## monoclinic HfO2 (P21/c), Al on Hf's site next to Ti on Hf's site, charge 0, spin 1/2, about C1 symmetry, nucleus: O with 1 Al at 1.85 Å and 2 Hf at 2.03 to 2.13 Å, 2.68 Å from the atom with the most spin
DD-PBE0 on HSE06 geometries results
remark: a lower, rearranged state exists
isotropic ¹⁷O hyperfine coupling a: -6.16 MHz
axial ¹⁷O hyperfine coupling b (A∥ = a + 2b): -5.75 MHz
quadrupole coupling eQVzz/h of ¹⁷O: -1.08 MHz
net spin on the atom (in its Voronoi cell): 0.031 electrons

## m-ZrO2, pair made of a Sc substitutional on Zr and a H interstitial, charge -1, spin 1/2, about C1 symmetry, nucleus: O with 1 H at 0.98 Å, 1 Sc at 2.14 Å and 2 Zr at 2.22 to 2.24 Å, 2.22 Å from the atom with the most spin
r2SCAN on HSE06 geometries results
remark: this charge is never the stable one; in a test radical the isotropic part was over 25% off the all-electron value
isotropic ¹⁷O hyperfine coupling a: -5.03 MHz
axial ¹⁷O hyperfine coupling b (A∥ = a + 2b): -3.36 MHz

## theta-Al2O3, pair made of a N substitutional on O and a missing Al atom, charge 0, spin 1, on the Al site with 4 O at a mean 1.77 Å and the O site with 3 Al at a mean 1.83 Å, about Cs symmetry, nucleus: O with 4 Al at 1.84 to 1.99 Å, 2.55 Å from the atom with the most spin, mean of 2 alike
r2SCAN on HSE06 geometries results
remark: in a test radical the isotropic part was over 25% off the all-electron value
isotropic ¹⁷O hyperfine coupling a: -5.03 MHz
axial ¹⁷O hyperfine coupling b (A∥ = a + 2b): -2.03 MHz